DFT results

1. zinc-blende gallium(III) phosphide (space group F-43m), sulfur atom occupying a phosphorus lattice site next to a gallium-site vacancy, charge 0, spin 1, about C3v symmetry, nucleus: P with 4 Ga at 2.36 to 2.38 Å, 3.93 Å from the atom with the most spin, mean of 6 alike: DD-PBE0 on HSE06 geometries (remark: the isotropic part lacks core polarization) ³¹P isotropic hyperfine interaction a_iso 12.5 MHz, dipolar ³¹P hyperfine coupling T (A∥ = A_iso + 2T) 8.41 MHz
2. zinc-blende InP (space group F-43m), Se on P's site next to a vacancy of P, charge +1, spin 1/2, about C1 symmetry, nucleus: P with 4 In at 2.54 to 2.57 Å, 6.46 Å from the atom with the most spin: DD-PBE0 on HSE06 geometries (remark: this charge is never the stable one; the isotropic part lacks core polarization) ³¹P isotropic hyperfine interaction a_iso 134 MHz, dipolar ³¹P hyperfine coupling T (A∥ = A_iso + 2T) 17.8 MHz
3. zircon-type ZrSiO₄, phosphorus atom occupying a silicon lattice site, charge 0, spin 1/2, about Cs symmetry, nucleus: P with 4 O at 1.52 to 1.55 Å, part of the defect, 3.69 Å from the atom with the most spin: PBEsol on HSE06 geometries (remark: this charge is never the stable one; not a gapped ground state in this method; the isotropic part lacks core polarization; in a test radical the isotropic part was over 25% off the all-electron value) ³¹P isotropic hyperfine interaction a_iso 5.00 MHz, dipolar ³¹P hyperfine coupling T (A∥ = A_iso + 2T) 4.15 MHz
4. beta-silicon nitride, phosphorus atom occupying a silicon lattice site next to a titanium atom occupying a silicon lattice site, charge -2, spin 1/2, about C1 symmetry, nucleus: P with 3 N at 1.66 to 1.77 Å, part of the defect, 3.25 Å from the atom with the most spin: r2SCAN on HSE06 geometries (remark: the isotropic part lacks core polarization) ³¹P isotropic hyperfine interaction a_iso 70.8 MHz, dipolar ³¹P hyperfine coupling T (A∥ = A_iso + 2T) 8.81 MHz